Simulation summary

With r²SCAN+rVV10, we obtain for HfCp(NMe2)3 adsorbed on bare θ-TaN(0001), ending in Ta (molecular adsorption, coverage 1.12 nm⁻²) (remark: partly dissociated, with a bond stretched by over 18%; the surface is metastable, as it has a lower form) a largest change in hafnium-nitrogen bond length on adsorption of 0.071 Å.